Computed values

Task: estimate the a collision-limit estimate on CCSD(T)//PBE0-D3(BJ) result for the gas-phase reaction [Sc(OH)3]2 → 2 Sc(OH)3 (remark: not checked against measurements).
Answer: log10 of an upper bound on the high-pressure rate constant in s⁻¹ (200 °C) -13.1, log10 of an upper bound on the high-pressure rate constant in s⁻¹ (300 °C) -7.5 and log10 of an upper bound on the high-pressure rate constant in s⁻¹ (400 °C) -3.6

Task: estimate the DFT-r2SCAN result for the metal-to-metal interface of fcc Rh(001) with an interfacial O dose of 6.9 × 10¹⁴ at/cm² (from bottom to top, no twist between close-packed directions) (remark: an idealized interface; a lower structure may exist).
Answer: mean Bader charge of the interlayer's O atoms -0.75 e and shortest O-Rh distance 1.91 Å

Q: What does harmonic transition-state theory on RPBE//rev-vdW-DF2 give for the reaction MoH2Cp2* → MoH2(Cp)* + (Cp)* on Si-terminated tetragonal MoSi2(112) (remark: the surface itself rearranges; DFT didn't follow the whole path)?
A: The log10 of the backward rate constant in s⁻¹ (300 °C, per site at unit coverages) is -5.8.

Q: What does r²SCAN+rVV10 give for Hf0.5Zr0.5O2:Co (Pca2₁, 3.12% cation-site substitution, 1.56% of O sites vacant for charge balance) (0 GPa, one Zr16Hf15CoO63 quasirandom supercell, spatially uniform +P to −P switching, tetragonal pathway) (remark: this method missed its lab check; real films switch at far lower fields)?
A: The intrinsic coercive field from the path's steepest slope (forward) is 11.3 MV/cm and the intrinsic coercive field from the path's steepest slope (backward) is 10.4 MV/cm.

Task: estimate the DFT (LDA) result for a perovskite (SrTiO3)_8 cell with 1 O missing and Y occupying 2 of the Ti positions (zero-stress geometry in P1, lowest-energy atomic arrangement found, axes chosen so that apc ≤ bpc ≤ cpc) (remark: the same calculation in r2SCAN+rVV10 missed its lab check; the cell is polar, so this may be a frozen ferroelectric's response; omits the quantum motion that keeps real SrTiO3 non-polar).
Answer: soft-mode frequency along a 212 cm-1, soft-mode frequency along b 162 cm-1, soft-mode frequency along c 166 cm-1, soft-mode share of the ionic permittivity along a 0.10, soft-mode share of the ionic permittivity along b 0.14 and soft-mode share of the ionic permittivity along c 0.10

Task: estimate the rev-vdW-DF2 result for the band of the umbrella of SiH3 bonded to Si (one mode per cell) at the reacting site after the step Si2H6(g) → Si2H5* + H* (at two bonded surface atoms (bare Ge and bare Ge)) on H-terminated Si(110) (apart from the reaction site) (in-plane cell area of 1.3 nm²) (remark: the product may have lower forms).
Answer: harmonic wavenumber 837 cm-1

Q: What does DD-PBE0 on HSE06 geometries give for iron on the gallium site in InGaZnO4 (#10) (Ga and Zn ordered in rows, charge 0, spin 5/2, about Cs symmetry, nucleus: O with 1 Fe at 1.89 Å, 2 Zn at 1.97 Å and 1 Ga at 2.17 Å, 1.89 Å from the atom with the most spin)?
A: The isotropic ¹⁷O hyperfine coupling a is -12.4 MHz, the axial ¹⁷O hyperfine coupling b (A∥ = a + 2b) is -2.53 MHz, the quadrupole coupling eQVzz/h of ¹⁷O is 1.74 MHz and the net spin on the atom (in its Voronoi cell) is 0.174 electrons.

Q: What does r²SCAN+rVV10 give for the etch step (*Ge)GeF3 + HF(g) + H2O(g) → *GeH + GeF4(g) + H2O(g) (HF breaking the last Ge-Ge back bond, with H2O as the proton's relay; once the site has reacted with 2 HF) on Si0.5Ge0.5(100)-(2×1), with one H on each dimer atom (1.22 nm² cell) (remark: not checked against measurements; one random arrangement of the alloy)?
A: The co-adsorption energy of both molecules before reaction (negative if bound) is -1.02 eV, the reaction energy (from the separated reactants to the separated products) is 0.39 eV, the reaction energy (from the separated reactants to the adsorbed products, before desorption) is 0.10 eV and the desorption energy of both gaseous products is 0.29 eV.

Q: What does DFT-r2SCAN give for molecular O2 at an interstitial site in a-In-Zn-O (In:Zn atomic ratio 1:1) (0 charge state, spin-triplet O2 molecule, neither O coordinated to a metal) (remark: a learned potential made the glass)?
A: The O-O bond length is 1.215 Å, the highest harmonic wavenumber of the defect's atoms, with the host held is 1497 cm-1 and the mean Bader charge of that O is -0.09 e.

Task: estimate the DFT-r2SCAN result for Ti at the coincidence interface of Cu(111) with β-Si3N4(0001) (one solute atom per 0.50 nm², matched at 9:1 surface cells, rotated by 0°, Si3N4 strained by -0.3% and -0.3%) (remark: this method missed its lab check; an idealized interface, with no sites tried inside the Si3N4; the conductor would break within itself first; the fracture surfaces are metastable).
Answer: Rice-Wang change in the work of separation per solute atom (negative if embrittling) (solute on the Cu fracture surface) 0.84 eV and change in the work of separation per area (solute on the Cu fracture surface) 0.27 J/m²

Task: estimate the r²SCAN+rVV10 result for pseudomorphic Hf on clean TaC(100) (2 ML).
Answer: work function 4.23 eV, shortest distance from the first layer to substrate C 2.28 Å, magnitude of the top layer's Hirshfeld spin moment per atom 0.54 μB and top layer's d-band centre relative to the Fermi level 1.77 eV

Q: What does HSE06 ΔSCF on r²SCAN geometries give for an O atom (of a hydroxyl; neighbours Ga at 2.04 Å (which has 5 O), Ga at 2.07 Å (5 O), Zn at 2.13 Å (5 O); H at 0.974 Å; 0.97 Å from the defect) at interstitial H (charge +1; as a hydroxyl; nearest metals Ga at 2.3 Å, Zn at 2.4 Å, Ga at 2.5 Å, Ga at 2.9 Å and In at 3.3 Å) in amorphous In-Ga-Zn-O (In:Ga:Zn = 2:1:2) (remark: a learned potential made the glass; includes a lasting rearrangement of the glass; without the cell's charged background, about 0.2 eV higher per unit of positive charge)?
A: The core-level O 1s binding-energy shift (relative to its element's mean in the defect-free film) is 1.97 eV.

Q: What does r²SCAN+rVV10 give for a pair of identically oriented H-MoTe2 monolayers gliding over each other from AbA BcB to AbA CaC stacking (biaxial strain of +2%, stacking sequence read from the bottom up, capital letters denote anions) (remark: not checked against measurements)?
A: The peak interlayer shear stress is 446 MPa, the 2D elastic constant C11 of one layer is 78.7 N/m and the 2D elastic constant C12 of one layer is 19.2 N/m.

Task: estimate the r²SCAN-D4//ωB97X-D3(BJ) result for the reaction TiOCl(g) → TiCl(g) + O(g) (remark: not checked against measurements).
Answer: bond dissociation energy at 0 K 7.06 eV

Task: estimate the PBE0-D3(BJ) on r²SCAN+rVV10 geometries result for the reaction Al-O + HCl → Al-Cl + H-O of one molecule with one Al-O bond in amorphous Al2O3 (at one 1.76 Å bond picked for a low product, with the attacked Al bonded to 4 O, and the leaving O to 3 Al at angles of 97° and 128° to the bond) (remark: a learned potential made the glass; the molecule splits at another bond first; the attacked bond doesn't fully break).
Answer: calculated gap of the cell at Γ (in the product) 6.28 eV

Task: estimate the PBEsol on HSE06 geometries result for an oxygen interstitial next to an oxygen interstitial in monoclinic Ga2O3 (charge -1, spin 1/2, about Ci symmetry, nucleus: O with 1 O at 1.30 Å and 1 Ga at 1.97 Å, part of the defect and with the most spin, mean of 2 alike) (remark: this charge is never the stable one).
Answer: isotropic ¹⁷O hyperfine coupling a -20.9 MHz, axial ¹⁷O hyperfine coupling b (A∥ = a + 2b) -72.0 MHz and net spin on the atom (in its Voronoi cell) 0.406 electrons

Task: estimate the transition-state theory on optB88-vdW//r²SCAN+rVV10 result for the reaction N-H* + HfCl4 → N-HfCl3* + HCl at a full inhibitor layer of trichloro(propyl)silane (bound by Si(nPr)Cl3 + H* → SiC3H7Cl2* + HCl; 2.6 per nm²), less one molecule per cell, on amorphous Si3N4 with surface densities of 4.3 NH2 and 4.3 NH per nm² (cell footprint 1.16 nm², gas pressure set to 10 Pa) (remark: not checked against measurements; an unconfirmed saddle; its edge-sharing tetrahedra may be unusually reactive; one patch of a glass that a learned potential made; the slab has a lower form; with estimated vibrations).
Answer: log10 of the rate constant of the reaction from the adsorbed state in s⁻¹ (250 °C) -2.3

Q: What does DFT-r2SCAN give for a Ga atom (bonded to 6 O; to 5 O without the defect; 3.34 Å from the defect) at interstitial H (charge -1; as a hydroxyl; nearest metals Ga at 2.4 Å, Zn at 2.6 Å, In at 2.7 Å, Ga at 2.8 Å and In at 2.9 Å) in amorphous In-Ga-Zn oxide (In:Ga:Zn = 3:2:1) (remark: such values missed their lab check; a learned potential made the glass; it may ionize in a larger cell; metals trap two of the electrons, and in HSE06 such forms are almost never as stable as charge +1)?
A: The quadrupole coupling C_Q of ⁷¹Ga is -10.0 MHz and the field-gradient asymmetry η is 0.82.

Q: What does DFT-r2SCAN give for (30-32)[1-210] symmetric tilt grain boundary in hcp Ti (remark: not checked against measurements)?
A: The work of cleaving the perfect crystal on the boundary's planes is 4.06 J/m².

Task: estimate the rev-vdW-DF2 result for a layer of adsorbed NH2 on Si/Ti-terminated C54-phase TiSi2(131) (lattice parameters a < b < c) (in-plane cell area 1.11 nm²) (remark: the surface itself rearranges).
Answer: work function (11.8 per nm²) 2.29 eV and mean Bader charge per adsorbate (11.8 per nm²) -0.75 e

Q: What does scalar-relativistic r²SCAN give for an isolated O⁰–Ag⁰ atom pair (lowest state found, referenced to the free atoms) (remark: not checked against measurements)?
A: The interaction energy (1.1 Å apart) is 29.81 eV, the interaction energy (1.2 Å apart) is 17.21 eV, the interaction energy (1.3 Å apart) is 9.308 eV, the interaction energy (1.4 Å apart) is 4.394 eV, the interaction energy (1.5 Å apart) is 1.389 eV and the interaction energy (1.6 Å apart) is -0.404 eV.

Task: estimate the transition-state theory on rev-vdW-DF2//r²SCAN+rVV10 result for the reaction HfCl4 → HfCl3* + Cl* on bare iridium(111) (cell footprint 1.02 nm², gas pressure set to 10 Pa) (remark: this method missed its lab check on sticking probabilities; the product can fall back, so it assumes a further step that takes 1 s).
Answer: log10 of the net rate per site in s⁻¹, ignoring competing reactions (150 °C) -3.2, log10 of the net rate per site in s⁻¹, ignoring competing reactions (250 °C) -2.4, log10 of the net rate per site in s⁻¹, ignoring competing reactions (350 °C) -2.3 and log10 of the net rate per site in s⁻¹, ignoring competing reactions (450 °C) -3.5

Q: What does DFT-r2SCAN give for an O atom (bonded to 1 In, 2 Ga and 1 Zn at 1.86 to 2.42 Å) in amorphous In-Ga-Zn-O (In:Ga:Zn = 4:2:3) (no defects, quench #3) (remark: such values missed their lab check; a learned potential made the glass)?
A: The quadrupole coupling C_Q of ¹⁷O is -1.51 MHz and the field-gradient asymmetry η is 0.86.

Task: estimate the LAK on r²SCAN geometries result for an O vacancy (charge +1; the missing O was bonded to 2 Ga and 1 Zn; nearest metals Ga at 1.6 Å, Zn at 2.0 Å, Ga at 2.9 Å, Zn at 3.0 Å and Ga at 3.4 Å) in amorphous Ga-Zn-O with Ga:Zn = 1:5 (remark: not checked against measurements; a learned potential made the glass; this form is never the stable one in HSE06).
Answer: standard deviation of the whole ESR pattern from In, Ga and H hyperfine splittings 79.3 mT, standard deviation of the whole ESR pattern from In, Ga and H hyperfine splittings (without the nucleus that adds most) 0.6 mT and participation ratio of the spin (as a share of a cell of about 150 atoms) 0.046